DFT results

formula, space group, theory, magnetic moment per atom [μB per atom]
orthorhombic Ca4Si3B21, Cmmm, r²SCAN, 0.00
trigonal Y3Cu2Ga, P-3m1, r²SCAN, 0.00
tetragonal Ac3V2N6, I4/mmm, r²SCAN, 0.00
wurtzite silver monobromide, -, r²SCAN+rVV10, 0.00
orthorhombic LiAlSi2C3, Cmc21, r²SCAN, 0.00
monoclinic La2WO6, P21/c, r²SCAN+U, 0.00
tetragonal Tl2CdGeS4, I-42m, r²SCAN, 0.00
hexagonal Sc4Zr7Pb2B20, P-6m2, GGA-PBEsol, 0.00